First-principles data

According to HSE06, the (10-10) surface plane of Ga<sub>3</sub>Ge<sub>2</sub>PtSr<sub>3</sub> (P-62m) (18.6 Å thick layer) (remark: doubtful: it includes the strain energy of another functional's geometry) has a specific surface energy of 0.80 J/m^2.